Simulation summary

TlGeON (No. 29)
functional: HSE06+D3
calculated least direct gap: 3.62 eV
density: 7.92 g/cm³
energy above competing phases: 67 meV/atom

LiBaHTe (No. 156)
functional: DFT-HSE06
calculated least direct gap: 3.91 eV

TiMoN2 (No. 194)
functional: DFT-r2SCAN
net magnetic moment: 0.00 μB per atom

beta-yttrium sulfide fluoride, face: (0 0 1)
functional: r2SCAN, with faces that a learned potential relaxed and DFT didn't
formation energy of a 5 nm particle, from slabs that a learned potential relaxed and DFT didn't: -3.163 eV per atom